We ran hybrid DFT (HSE06) on Na2AgNbS4 (I-42m) and found that its calculated electronic band gap is 2.25 eV.

When triclinic Mn(AsF6)2 (P-1, no. 2) is calculated with hybrid DFT (HSE06), the calculated electronic band gap is 5.43 eV.

When NiTi3S6 (R-3) is calculated with hybrid DFT (HSE06), the calculated electronic band gap is 0.00 eV. Experiment gives Ni0.3333TiS2 (alloy) a band gap of 0 eV (a metal, no gap).

When orthorhombic Ba4Ni3CoS8 (Amm2, no. 38) is calculated with DFT (r2SCAN), the calculated electronic band gap is 0.00 eV.